alpha-Co, V_Co-mediated Au_Co diffusion, path: the lowest for long-range travel
functional: RPBE
remark: a rival form or path lies close; this method missed its lab check
minimum eigenvalue of ΔPij = Pij(saddle) − ⟨Pij(ground state)⟩, averaged over orientations, P being the elastic dipole tensor (positive for expansion): -1.9 eV
ΔP2 (ΔP1 ≤ ΔP2 ≤ ΔP3), principal values of the saddle-point elastic dipole minus the orientation-averaged ground-state dipole, positive = expansive: 2.8 eV
largest eigenvalue of ΔPij = Pij(saddle) − ⟨Pij(ground state)⟩ averaged over orientations (positive for lattice expansion): 6.1 eV

quartz-type GeO₂, interstitial platinum diffusion, path: the lowest for long-range travel along one line, charge 0
functional: r2SCAN
remark: a rival form or path lies close; not checked against measurements
minimum eigenvalue of ΔPij = Pij(saddle) − ⟨Pij(ground state)⟩, averaged over orientations, P being the elastic dipole tensor (positive for expansion): -3.5 eV
ΔP2 (ΔP1 ≤ ΔP2 ≤ ΔP3), principal values of the saddle-point elastic dipole minus the orientation-averaged ground-state dipole, positive = expansive: 1.4 eV
largest eigenvalue of ΔPij = Pij(saddle) − ⟨Pij(ground state)⟩ averaged over orientations (positive for lattice expansion): 4.9 eV

cuprite Cu₂O, interstitial nickel diffusion, path: the lowest for long-range travel, charge +1
functional: r2SCAN
remark: a rival form or path lies close; the supercell may bias an open shell's anisotropy; a doubtful electronic state; not checked against measurements
minimum eigenvalue of ΔPij = Pij(saddle) − ⟨Pij(ground state)⟩, averaged over orientations, P being the elastic dipole tensor (positive for expansion): -6.4 eV
ΔP2 (ΔP1 ≤ ΔP2 ≤ ΔP3), principal values of the saddle-point elastic dipole minus the orientation-averaged ground-state dipole, positive = expansive: -4.7 eV
largest eigenvalue of ΔPij = Pij(saddle) − ⟨Pij(ground state)⟩ averaged over orientations (positive for lattice expansion): -2.6 eV

theta-NTa (#187), V_Ta-mediated Ag_Ta diffusion, path: the lowest for long-range travel within one plane
functional: PBEsol
remark: not checked against measurements
minimum eigenvalue of ΔPij = Pij(saddle) − ⟨Pij(ground state)⟩, averaged over orientations, P being the elastic dipole tensor (positive for expansion): -5.0 eV
ΔP2 (ΔP1 ≤ ΔP2 ≤ ΔP3), principal values of the saddle-point elastic dipole minus the orientation-averaged ground-state dipole, positive = expansive: -2.5 eV
largest eigenvalue of ΔPij = Pij(saddle) − ⟨Pij(ground state)⟩ averaged over orientations (positive for lattice expansion): 10.7 eV

CuAu-I ordered As₂GaIn (#115), interstitial sulfur diffusion, an ordered alloy, path: the lowest for long-range travel within one plane, charge 0
functional: r2SCAN
remark: a rival form or path lies close; not checked against measurements
minimum eigenvalue of ΔPij = Pij(saddle) − ⟨Pij(ground state)⟩, averaged over orientations, P being the elastic dipole tensor (positive for expansion): -4.5 eV
ΔP2 (ΔP1 ≤ ΔP2 ≤ ΔP3), principal values of the saddle-point elastic dipole minus the orientation-averaged ground-state dipole, positive = expansive: -0.3 eV
largest eigenvalue of ΔPij = Pij(saddle) − ⟨Pij(ground state)⟩ averaged over orientations (positive for lattice expansion): 8.0 eV

bromellite (BeO), V_Be-mediated Zn_Be diffusion, path: the lowest for long-range travel within one plane, charge -2
functional: HSE06
remark: a rival form or path lies close; not checked against measurements
minimum eigenvalue of ΔPij = Pij(saddle) − ⟨Pij(ground state)⟩, averaged over orientations, P being the elastic dipole tensor (positive for expansion): -5.3 eV
ΔP2 (ΔP1 ≤ ΔP2 ≤ ΔP3), principal values of the saddle-point elastic dipole minus the orientation-averaged ground-state dipole, positive = expansive: -1.2 eV
largest eigenvalue of ΔPij = Pij(saddle) − ⟨Pij(ground state)⟩ averaged over orientations (positive for lattice expansion): 5.8 eV

anatase (O₂Ti), interstitial lanthanum diffusion, path: the lowest for long-range travel within one plane, charge +3
functional: PBEsol
remark: a rival form or path lies close; not checked against measurements
minimum eigenvalue of ΔPij = Pij(saddle) − ⟨Pij(ground state)⟩, averaged over orientations, P being the elastic dipole tensor (positive for expansion): -15.1 eV
ΔP2 (ΔP1 ≤ ΔP2 ≤ ΔP3), principal values of the saddle-point elastic dipole minus the orientation-averaged ground-state dipole, positive = expansive: -10.6 eV
largest eigenvalue of ΔPij = Pij(saddle) − ⟨Pij(ground state)⟩ averaged over orientations (positive for lattice expansion): -0.8 eV

θ-Al₂O₃, interstitial nitrogen diffusion, path: the lowest for long-range travel along one line, charge -3
functional: HSE06
remark: a rival form or path lies close; not checked against measurements
minimum eigenvalue of ΔPij = Pij(saddle) − ⟨Pij(ground state)⟩, averaged over orientations, P being the elastic dipole tensor (positive for expansion): -16.5 eV
ΔP2 (ΔP1 ≤ ΔP2 ≤ ΔP3), principal values of the saddle-point elastic dipole minus the orientation-averaged ground-state dipole, positive = expansive: -0.1 eV
largest eigenvalue of ΔPij = Pij(saddle) − ⟨Pij(ground state)⟩ averaged over orientations (positive for lattice expansion): 3.6 eV